Simulation summary

| formula | symmetry | system | theory | result |
|---|---|---|---|---|
| Fe3Pt2Ni5 | P4/mmm | (110) surface, 7.3 Å film | DFT-PBEsol | mean NN distance 2.433 Å; distance between the top and bottom atomic planes of the slab 5.706 Å; minimum atomic pair distance r_min 2.392 Å |
| YWO4 | C2/c | - | SevenNet-0 (machine-learned potential) | cell volume per atom 12.8 Å3/atom |